Simulation summary

| Crystal | Symmetry | Functional | Result |
|---|---|---|---|
| Ho4PdGa12 | Im-3m | r²SCAN | ħω_p 3.6 eV; root-mean-square Fermi velocity 0.66 ×10⁶ m/s; Allen–Dynes logarithmically averaged phonon energy 13 meV; coupling-weighted RMS phonon energy 16 meV; Eliashberg function moment 2∫ω α²F(ω) dω 76 meV²; energy below which phonons contribute 50% of the EPC constant λ 14 meV |
| Ru$_{2}$TbCP | Cmcm | r²SCAN | ħω_p 3.2 eV; root-mean-square Fermi velocity 0.45 ×10⁶ m/s; spin-summed density of states at the Fermi energy 0.30 per eV per atom; electron-phonon coupling strength 0.30; transport e-ph coupling strength (λ$_{tr}$) 0.31; energy below which phonons contribute 50% of the transport coupling constant λ$_{tr}$ 21 meV |
| Heusler AlHfCu$_{2}$ | - | r²SCAN | ħω_p 5.8 eV; root-mean-square Fermi velocity 0.82 ×10⁶ m/s; spin-summed density of states at the Fermi energy 0.29 per eV per atom; electron-phonon coupling strength 0.33; transport e-ph coupling strength (λ$_{tr}$) 0.38; energy below which phonons contribute 50% of the transport coupling constant λ$_{tr}$ 10 meV |
| CoTbSi$_{3}$ | I4mm | r²SCAN | ħω_p 4.1 eV; root-mean-square Fermi velocity 0.59 ×10⁶ m/s; spin-summed density of states at the Fermi energy 0.29 per eV per atom; electron-phonon coupling strength 0.34; transport e-ph coupling strength (λ$_{tr}$) 0.35; energy below which phonons contribute 50% of the transport coupling constant λ$_{tr}$ 24 meV |
| ZnCu$_{2}$Ni | P4/mmm | r²SCAN | ħω_p 6.0 eV; root-mean-square Fermi velocity 0.81 ×10⁶ m/s; Allen–Dynes logarithmically averaged phonon energy 18 meV; coupling-weighted RMS phonon energy 20 meV; Eliashberg function moment 2∫ω α²F(ω) dω 47 meV²; energy below which phonons contribute 50% of the EPC constant λ 19 meV |
| In$_{5}$Pd$_{2}$Sr | Immm | r²SCAN | ħω_p 4.8 eV; root-mean-square Fermi velocity 0.86 ×10⁶ m/s; spin-summed density of states at the Fermi energy 0.28 per eV per atom; electron-phonon coupling strength 0.31; transport e-ph coupling strength (λ$_{tr}$) 0.30; energy below which phonons contribute 50% of the transport coupling constant λ$_{tr}$ 9.5 meV |
| SnPtSm | P-62m | r²SCAN | a-axis plasma energy 2.1 eV; ħω_p,c 3.5 eV |
| Mg$_{12}$Nd | I4/mmm | r²SCAN | ħω_p 4.3 eV; root-mean-square Fermi velocity 0.71 ×10⁶ m/s; Allen–Dynes logarithmically averaged phonon energy 17 meV; coupling-weighted RMS phonon energy 21 meV; Eliashberg function moment 2∫ω α²F(ω) dω 94 meV²; energy below which phonons contribute 50% of the EPC constant λ 18 meV |
| Pd5HgAs | P4/mmm | PBEsol + SOC | ħω_p 5.0 eV; root-mean-square Fermi velocity 0.64 ×10⁶ m/s; spin-summed density of states at the Fermi energy 0.37 per eV per atom; electron-phonon coupling strength 0.19; transport e-ph coupling strength (λ$_{tr}$) 0.20; energy below which phonons contribute 50% of the transport coupling constant λ$_{tr}$ 13 meV |
| W$_{3}$Ti | Immm | PBEsol + SOC | a-axis plasma energy 6.2 eV; b-axis plasma energy 5.5 eV; ħω_p,c 4.6 eV |
| In$_{2}$Mg$_{4}$N | I4$_{1}$/amd | r²SCAN | ħω_p 3.8 eV; root-mean-square Fermi velocity 0.84 ×10⁶ m/s; spin-summed density of states at the Fermi energy 0.14 per eV per atom; electron-phonon coupling strength 0.16; transport e-ph coupling strength (λ$_{tr}$) 0.15; energy below which phonons contribute 50% of the transport coupling constant λ$_{tr}$ 16 meV |
| CuAgAu2 | P4/mmm | PBEsol + SOC | ħω_p 7.7 eV; root-mean-square Fermi velocity 1.09 ×10⁶ m/s; Allen–Dynes logarithmically averaged phonon energy 10 meV; coupling-weighted RMS phonon energy 13 meV; Eliashberg function moment 2∫ω α²F(ω) dω 28 meV²; energy below which phonons contribute 50% of the EPC constant λ 10 meV |
| InPt$_{5}$Si | P4/mmm | PBEsol + SOC | ħω_p 3.8 eV; root-mean-square Fermi velocity 0.42 ×10⁶ m/s; spin-summed density of states at the Fermi energy 0.51 per eV per atom; electron-phonon coupling strength 0.30; transport e-ph coupling strength (λ$_{tr}$) 0.31; energy below which phonons contribute 50% of the transport coupling constant λ$_{tr}$ 11 meV |
| TiPdPtAu | I-4m2 | r²SCAN | a-axis plasma energy 3.8 eV; ħω_p,c 4.9 eV |
| Al$_{2}$Au$_{2}$Tb | P4/nmm | r²SCAN | a-axis plasma energy 6.0 eV; ħω_p,c 4.7 eV |
| tricopper silicide (Cu$_{3}$Si) | Pmmn | r²SCAN | ħω_p 7.2 eV; root-mean-square Fermi velocity 0.96 ×10⁶ m/s; Allen–Dynes logarithmically averaged phonon energy 19 meV; coupling-weighted RMS phonon energy 24 meV; Eliashberg function moment 2∫ω α²F(ω) dω 150 meV²; energy below which phonons contribute 50% of the EPC constant λ 20 meV |
| Pt$_{3}$Ca$_{2}$Si | R-3m | r²SCAN | ħω_p 5.0 eV; root-mean-square Fermi velocity 0.62 ×10⁶ m/s; Allen–Dynes logarithmically averaged phonon energy 15 meV; coupling-weighted RMS phonon energy 19 meV; Eliashberg function moment 2∫ω α²F(ω) dω 180 meV²; energy below which phonons contribute 50% of the EPC constant λ 15 meV |
| Mg6Cu16Si7-type Ni$_{16}$Nb$_{6}$Ge$_{7}$ | - | r²SCAN | ħω_p 1.9 eV; root-mean-square Fermi velocity 0.16 ×10⁶ m/s; Allen–Dynes logarithmically averaged phonon energy 18 meV; coupling-weighted RMS phonon energy 20 meV; Eliashberg function moment 2∫ω α²F(ω) dω 140 meV²; energy below which phonons contribute 50% of the EPC constant λ 18 meV |
| Ru$_{7}$Sc$_{4}$Ge$_{6}$ | Im-3m | r²SCAN | ħω_p 2.2 eV; root-mean-square Fermi velocity 0.23 ×10⁶ m/s; spin-summed density of states at the Fermi energy 0.54 per eV per atom; electron-phonon coupling strength 0.37; transport e-ph coupling strength (λ$_{tr}$) 0.39; energy below which phonons contribute 50% of the transport coupling constant λ$_{tr}$ 18 meV |
| Ni$_{8}$MgLa$_{3}$ | R3m | r²SCAN | ħω_p 2.0 eV; root-mean-square Fermi velocity 0.22 ×10⁶ m/s; spin-summed density of states at the Fermi energy 0.51 per eV per atom; electron-phonon coupling strength 0.25; transport e-ph coupling strength (λ$_{tr}$) 0.26; energy below which phonons contribute 50% of the transport coupling constant λ$_{tr}$ 15 meV |
| CoSmC$_{2}$ | Amm2 | r²SCAN | a-axis plasma energy 2.2 eV; b-axis plasma energy 2.0 eV; ħω_p,c 2.1 eV |
| Mn5Si3-type pentamolybdenum trisilicide | - | r²SCAN | a-axis plasma energy 2.9 eV; ħω_p,c 4.0 eV |
| InPd$_{2}$Ca$_{2}$ | C2/c | r²SCAN | ħω_p 2.9 eV; root-mean-square Fermi velocity 0.51 ×10⁶ m/s; Allen–Dynes logarithmically averaged phonon energy 11 meV; coupling-weighted RMS phonon energy 14 meV; Eliashberg function moment 2∫ω α²F(ω) dω 34 meV²; energy below which phonons contribute 50% of the EPC constant λ 11 meV |
| Ti$_{5}$C$_{4}$O | R-3m | r²SCAN | ħω_p 3.8 eV; root-mean-square Fermi velocity 0.36 ×10⁶ m/s; Allen–Dynes logarithmically averaged phonon energy 35 meV; coupling-weighted RMS phonon energy 44 meV; Eliashberg function moment 2∫ω α²F(ω) dω 2100 meV²; energy below which phonons contribute 50% of the EPC constant λ 31 meV |